Sn3SiS4Te4 (space group P1) by r2SCAN+rVV10 → formation energy referenced to the P21/c phases of SiSTe and SnSTe -0.359 meV atom⁻¹